{"compound": "clean Si(001)-2×1, calculated in a cell of four dimers", "system": "reaction GeH4(g) → GeH3* + H* (dissociative adsorption) at the two atoms of one dimer (bare Si and bare Si), 1.18 nm² cell", "method": "transition-state theory on r2SCAN+rVV10", "remark": "this method missed its lab check on barriers", "log10 of the rate constant of crossing the barrier in s⁻¹ (from the adsorbed state, 800 °C)": 10.7, "log10 of the rate constant of crossing the barrier in s⁻¹ (from the adsorbed state, 1000 °C)": 11.0}
{"compound": "H-terminated Si0.5Ge0.5(100)-(2×1) with one H per dimer atom", "system": "etch step (*Si)SiH3 + *Ge-H → *Si + *Ge + SiH4(g) (SiH4 leaving, with a neighbour's H; once the site has reacted with 2 H2), at the Si that starts bonded to H at 1.48, H at 1.48, H at 1.49 and Si at 2.35 Å, whose 2.35 Å bond breaks, 1.22 nm² cell", "method": "transition-state theory on rev-vdW-DF2//r2SCAN+rVV10", "remark": "r2SCAN+rVV10 missed its lab check on barriers; one random arrangement of the alloy", "log10 of the rate constant of crossing the barrier in s⁻¹ (25 °C)": -9.2, "log10 of the rate constant of crossing the barrier in s⁻¹ (250 °C)": 1.0, "log10 of the rate constant of crossing the barrier in s⁻¹ (600 °C)": 6.5}
{"compound": "amorphous SiO2 with 4.1 OH per nm²", "system": "etch step (*O)3Si(OH) + HF(g) + H2O(g) → (*O)2SiF(OH) + *OH + H2O(g) (HF breaking the Si-O back bond, with H2O as the proton's relay), at a site where one Si atom starts bonded to O at 1.59, O at 1.61, O at 1.64, O at 1.65 Å, 1.45 nm² cell", "method": "transition-state theory on ωB97M-V//r2SCAN+rVV10", "remark": "r2SCAN+rVV10 missed its lab check on barriers; one patch of a glass that a learned potential made; one site of one small amorphous model; the surface is metastable, as it has a lower form", "log10 of the rate constant of crossing the barrier in s⁻¹ (from the adsorbed state, 25 °C)": -5.0, "log10 of the rate constant of crossing the barrier in s⁻¹ (from the adsorbed state, 250 °C)": 1.9, "log10 of the rate constant of crossing the barrier in s⁻¹ (from the adsorbed state, 600 °C)": 5.6}
{"compound": "otherwise H-covered Ge(001)-(2×1) with an in-plane strain of −1.5%", "system": "reaction Cl* + H* → HCl(g) (recombinative desorption) with one atom from each of two neighbouring top atoms that aren't dimerised (GeH-Cl and GeH-H), 2.48 nm² cell", "method": "transition-state theory on HSE06-D3(BJ)//r2SCAN+rVV10", "remark": "r2SCAN+rVV10 missed its lab check on barriers; a lower path may exist", "log10 of the rate constant of crossing the barrier in s⁻¹ (300 °C)": -3.6, "log10 of the rate constant of crossing the barrier in s⁻¹ (400 °C)": -1.1, "log10 of the rate constant of crossing the barrier in s⁻¹ (500 °C)": 0.8}